Calculated properties

- Li3MgNi4O8 (C2/m): DFT (r2SCAN) (remark: the magnetic order is undecided) max. atomic moment 1.62 Bohr magnetons, saturation magnetisation μ_0M_s 0.42 T, magnitude of the spin polarisation P at the Fermi energy 100 %, energy of the lowest non-ferromagnetic order relative to the ferromagnetic state 0.0 meV per magnetic atom